Simulation summary

## hexagonal TiN (titanium mononitride) [P6_3/mmc, no. 194], Va_N^0 defect, calculated in a cell of 48 atoms
DFT (PBEsol) results
mean radial displacement of the defect's first coordination shell (positive outward): 0.068 Å
maximum change in position of a host atom: 0.111 Å

## Bi3Se4 [R-3m], neutral Bi-on-Se antisite (3-fold site), 28-atom cell
r2SCAN+D3(BJ) results
mean radial displacement of the defect's first coordination shell (positive outward): -0.031 Å
maximum change in position of a host atom: 0.168 Å

## orthorhombic LaSc3N4 [Cmmm, no. 65], Va_La^0 defect, calculated in a cell of 32 atoms
DFT (PBE) results
mean radial displacement of the defect's first coordination shell (positive outward): 0.087 Å
maximum change in position of a host atom: 0.160 Å

## TiFeB2 [Pmn21], neutral Fe-on-Ti antisite, 32-atom cell
DFT (PBE) results
remark: not the ground state
mean radial displacement of the defect's first coordination shell (positive outward): -0.038 Å
maximum change in position of a host atom: 0.070 Å

## antiperovskite Sc3AlC [Pm-3m, no. 221], Va_C^0 defect, calculated in a cell of 40 atoms
DFT (PBE) results
mean radial displacement of the defect's first coordination shell (positive outward): 0.048 Å
maximum change in position of a host atom: 0.048 Å

## cubic gallium(III) antimonide, Ga_Sb^0 defect, calculated in a cell of 32 atoms
DFT (PBE) results
mean radial displacement of the defect's first coordination shell (positive outward): -0.202 Å
maximum change in position of a host atom: 0.202 Å

## GeSi2 [I-4m2], neutral Si vacancy (next to 4 Ge), 30-atom cell
DFT (PBE) results
mean radial displacement of the defect's first coordination shell (positive outward): -0.288 Å
maximum change in position of a host atom: 0.320 Å

## tetragonal Ti3HfCN3 [P4/mmm, no. 123], Va_Hf^0 defect, calculated in a cell of 32 atoms
DFT (PBE) results
mean radial displacement of the defect's first coordination shell (positive outward): 0.002 Å
maximum change in position of a host atom: 0.130 Å

## KNbO3 [Amm2], neutral Nb vacancy, 30-atom cell
r2SCAN meta-GGA results
mean radial displacement of the defect's first coordination shell (positive outward): -0.235 Å
maximum change in position of a host atom: 1.547 Å

## Sc2ZnO4 [R3m], neutral Sc vacancy (5-fold site), 28-atom cell
DFT (PBE) results
mean radial displacement of the defect's first coordination shell (positive outward): 0.223 Å
maximum change in position of a host atom: 0.805 Å

## super-Cmcm indium(III) antimonide, Va_In^0 defect (site 1 of 2), calculated in a cell of 24 atoms
DFT (PBEsol) results
mean radial displacement of the defect's first coordination shell (positive outward): -0.083 Å
maximum change in position of a host atom: 1.045 Å

## TaFe2 [Fd-3m], neutral Fe-on-Ta antisite, 24-atom cell
DFT (PBEsol) results
mean radial displacement of the defect's first coordination shell (positive outward): -0.032 Å
maximum change in position of a host atom: 0.136 Å

## rhombohedral Ga4AlAs5 [R3m, no. 160], Al_Ga^0 defect (site 3 of 4), calculated in a cell of 40 atoms
r2SCAN meta-GGA results
mean radial displacement of the defect's first coordination shell (positive outward): -0.002 Å
maximum change in position of a host atom: 0.004 Å

## Sc3In2N5 [R-3m], neutral Sc-on-In antisite, 30-atom cell
DFT (PBEsol) results
mean radial displacement of the defect's first coordination shell (positive outward): -0.050 Å
maximum change in position of a host atom: 0.054 Å

## rhombohedral Y2ScAlO6 [R3, no. 146], Va_O^0 defect (next to 1 Al, 1 Sc and 2 Y), calculated in a cell of 40 atoms
r2SCAN meta-GGA results
mean radial displacement of the defect's first coordination shell (positive outward): 0.007 Å
maximum change in position of a host atom: 0.057 Å

## monoclinic NaMgBO3 [C2/c, no. 15], Mg_Na^0 defect, calculated in a cell of 36 atoms
r2SCAN meta-GGA results
mean radial displacement of the defect's first coordination shell (positive outward): -0.064 Å
maximum change in position of a host atom: 0.181 Å

## hexagonal InGaS2 [P-6m2, no. 187], Va_In^0 defect, calculated in a cell of 32 atoms
PBE+D3(BJ) results
mean radial displacement of the defect's first coordination shell (positive outward): -0.792 Å
maximum change in position of a host atom: 1.348 Å

## monoclinic Ba2SrTi3O9 [Pm, no. 6], Va_Ti^0 defect (site 1 of 2), calculated in a cell of 30 atoms
DFT (PBEsol) results
mean radial displacement of the defect's first coordination shell (positive outward): 0.168 Å
maximum change in position of a host atom: 0.291 Å

## Sc2Pd3Al3 [P-4m2], neutral Al-on-Sc antisite (next to 4 Al and 8 Pd), 32-atom cell
DFT (PBEsol) results
mean radial displacement of the defect's first coordination shell (positive outward): -0.061 Å
maximum change in position of a host atom: 0.090 Å

## cubic Cd3ZnTe4 [P-43m, no. 215], Va_Te^0 defect, calculated in a cell of 32 atoms
r2SCAN meta-GGA results
mean radial displacement of the defect's first coordination shell (positive outward): -0.370 Å
maximum change in position of a host atom: 0.779 Å

## tetragonal WMo3 [P4/mmm, no. 123], Va_Mo^0 defect (next to 4 Mo and 4 W), calculated in a cell of 32 atoms
DFT (PBEsol) results
mean radial displacement of the defect's first coordination shell (positive outward): -0.017 Å
maximum change in position of a host atom: 0.028 Å

## triclinic InGa3Al2P2As4 [P1, no. 1], Va_Al^0 defect (site 3 of 4), calculated in a cell of 24 atoms
DFT (PBEsol) results
mean radial displacement of the defect's first coordination shell (positive outward): -0.198 Å
maximum change in position of a host atom: 0.363 Å

## rhombohedral HgCdSeTe [R3m, no. 160], Te_Se^0 defect, calculated in a cell of 28 atoms
DFT (PBE) results
mean radial displacement of the defect's first coordination shell (positive outward): 0.127 Å
maximum change in position of a host atom: 0.174 Å

## AgCu4Al5 [Cm], neutral Cu vacancy (next to 2 Ag, 7 Al and 3 Cu), 30-atom cell
DFT (PBEsol) results
mean radial displacement of the defect's first coordination shell (positive outward): -0.034 Å
maximum change in position of a host atom: 0.111 Å